Simulation summary

one-shot HSE06 on r2SCAN+rVV10 orbitals and geometries predicts that an antipolar Pbca Hf₀.₅Zr₀.₅O₂ (001) slab in vacuum (6 cation layers) (indexed on a 10.0 × 5.2 × 5.1 Å cell, Hf and Zr in alternate planes, bare, doped with 1 Si for Hf per 53 Å² cell, dopants in the second cation layer) (remark: the same calculation in r2SCAN+rVV10 missed its lab check) has a segregation energy from the film's middle (negative if favorable) of -1.495 eV per Si.
one-shot HSE06 on r2SCAN+rVV10 orbitals and geometries predicts that an antipolar Pbca HfO₂ (001) slab in vacuum (6 cation layers) (indexed on a 10.0 × 5.2 × 5.0 Å cell, clean surfaces, 1 Si substituting for Hf per 52 Å² cell, dopants in the surface cation layer) (remark: the same calculation in r2SCAN+rVV10 missed its lab check) has a segregation energy from the film's middle (negative if favorable) of -2.308 eV per Si.